First-principles data

formula; system; method; remark; result
Ir(CH2CHCH)* → Ir* + CH2CHCH* on the Ir(100) surface; -; RPBE//rev-vdW-DF2; -; E_a from the adsorbed reactant 0.69 eV
the reaction Mo(cyclo[CCHCHCHCH])(Cp)* → Mo(Cp)* + cyclo[CCHCHCHCH]* on Mo(111); -; r2SCAN+rVV10//rev-vdW-DF2; "the same calculation in rev-vdW-DF2 missed its lab check; an adsorbate's ring lies on the surface, and has nearly left its metal; the barrier may be far too high, as the path may not begin at the reactant's lowest pose"; E_a from the adsorbed reactant 0.94 eV
CH3CH2I* → C2H5* + I* step on the (0001) facet of Ru precovered with 0.6 p-cymene per nm²; 1.59 nm² cell, cymene: p-cymene; RPBE//rev-vdW-DF2; -; "E_a from the adsorbed reactant 0.61 eV; activation energy of the reverse reaction from the separately adsorbed products 1.87 eV"
the reaction CHCHCHCHCHCO* → CHCHCHCHCH* + CO* on Rh(100); -; rev-vdW-DF2; this method missed its lab check; E_a from the adsorbed reactant 0.67 eV
dissociation of adsorbed CH3N(CH2)CH2 into CH3N(CH)CH2* and H* on Al-terminated NiAl(100); -; r2SCAN+rVV10//rev-vdW-DF2; the same calculation in rev-vdW-DF2 missed its lab check; E_a from the adsorbed reactant 1.29 eV